Computed values

Within DD-r2SCAN, the H_i-Be_Ga complex in β-Ga2O3 [C2/m] (in its lowest form at each charge) (remark: not checked against measurements) is found to have a P_min (q = 0), lowest principal value of the elastic dipole tensor P_ij (P > 0 for expansion) of -9.9 eV, a second-largest principal component of the elastic dipole tensor for charge state 0 (positive if the defect expands the lattice) of -9.2 eV and a maximum eigenvalue of the elastic dipole tensor P_ij for q = 0 (positive = expansive) of -3.5 eV.
Ga on Ca's site next to a vacancy of Ca in CaF2 [Fm-3m] (in the lowest form on its migration path) was studied in PBEsol (remark: a rival form or path lies close; not checked against measurements), where its lowest principal value of the elastic dipole tensor for q = -1, E_F = E_VBM (positive = expansive) equals 3.6 eV, its intermediate principal value of the elastic dipole tensor (positive = expansive) for charge state -1, Fermi level at the VBM equals 4.5 eV and its largest principal elastic dipole component, q = -1, Fermi level referenced to and set at the VBM (positive sign for lattice dilation) equals 6.8 eV.
The Se_Si-Au_Si complex in c-Si (in its lowest form at each charge) was studied in HSE06 (remark: the spin is unsure), where its lowest principal value of the elastic dipole tensor for q = +1, E_F = E_VBM (positive = expansive) equals 3.0 eV, its intermediate principal value of the elastic dipole tensor (positive = expansive) for charge state +1, Fermi level at the VBM equals 3.0 eV and its largest principal elastic dipole component, q = +1, Fermi level referenced to and set at the VBM (positive sign for lattice dilation) equals 10.5 eV.
Within DD-r2SCAN, the V_As-Mg_Ga complex in zinc-blende GaAs (in its lowest form at each charge) is found to have a lowest principal value of the elastic dipole tensor for q = -1, E_F = E_VBM (positive = expansive) of -11.0 eV, an intermediate principal value of the elastic dipole tensor (positive = expansive) for charge state -1, Fermi level at the VBM of -10.4 eV and a largest principal elastic dipole component, q = -1, Fermi level referenced to and set at the VBM (positive sign for lattice dilation) of -1.7 eV.
The V_O-N_O complex in zircon-type ZrSiO4 (in its lowest form at each charge) was studied in HSE06 (remark: the spin is unsure; the pair may not be bound; not checked against measurements), where its lowest principal value of the elastic dipole tensor for q = -3, E_F = E_VBM (positive = expansive) equals 6.2 eV, its intermediate principal value of the elastic dipole tensor (positive = expansive) for charge state -3, Fermi level at the VBM equals 7.4 eV and its largest principal elastic dipole component, q = -3, Fermi level referenced to and set at the VBM (positive sign for lattice dilation) equals 18.1 eV.
The Zr_Al-Be_Al complex in wurtzite AlN [P63mc] (in its lowest form at each charge) was studied in HSE06 (remark: not checked against measurements), where its lowest principal value of the elastic dipole tensor for q = -1, E_F = E_VBM (positive = expansive) equals -4.4 eV, its intermediate principal value of the elastic dipole tensor (positive = expansive) for charge state -1, Fermi level at the VBM equals 11.7 eV and its largest principal elastic dipole component, q = -1, Fermi level referenced to and set at the VBM (positive sign for lattice dilation) equals 15.9 eV.
Within DD-r2SCAN, the S_C-O_C complex in diamond (C) (in its lowest form at each charge) is found to have a lowest principal value of the elastic dipole tensor for q = +1, E_F = E_VBM (positive = expansive) of 18.4 eV, an intermediate principal value of the elastic dipole tensor (positive = expansive) for charge state +1, Fermi level at the VBM of 31.7 eV and a largest principal elastic dipole component, q = +1, Fermi level referenced to and set at the VBM (positive sign for lattice dilation) of 50.9 eV.
Within PBEsol, the V_Ni-Mg_Ni complex in fcc Ni (in the lowest form on its migration path) (remark: the same calculation in RPBE missed its lab check) is found to have a lowest eigenvalue of the elastic dipole tensor (positive for lattice expansion) of -1.6 eV, a middle principal value of the elastic dipole tensor P_ij (positive = expands the crystal) of 2.0 eV and a largest eigenvalue of the defect force-dipole tensor (positive when the defect expands the lattice) of 3.4 eV.